{"formula": "wurtzite AlN", "case": "Al-site Li paired with N-site S (LiAl–SN), charge +1, spin 1, about Cs symmetry, nucleus: N with 3 Al at 1.89 to 1.93 Å and 1 Li at 2.10 Å, with the most spin, mean of 2 alike", "xc": "PBEsol on HSE06 geometries", "isotropic hyperfine parameter A_iso of ¹⁴N [MHz]": 7.31, "axial part b of the ¹⁴N hyperfine interaction (A∥ = a_iso + 2b) [MHz]": 13.3, "e²Qq/h (¹⁴N) [MHz]": 3.88, "net spin within the atom's Voronoi cell [electrons]": 0.577}